We ran vdW-DF3-opt2 on NbC in Cmcm and found that its formation energy is -0.29 eV atom⁻¹. As measured, NbC (NaCl-type, Fm-3m) has a formation enthalpy of -140 kJ/mol, or -0.73 eV/atom.
When Ba3CaS4 in Cmmm is calculated with vdW-DF-C09, the formation energy is -2.39 eV atom⁻¹.
When AlSc4Zr in P4/mmm is calculated with TPSS (remark: doubtful: it includes the strain energy of another functional's geometry), the formation energy is -0.14 eV atom⁻¹.
When CuCd2GaTe4 in I-42m is calculated with SCAN+rVV10, the formation energy is -0.33 eV atom⁻¹.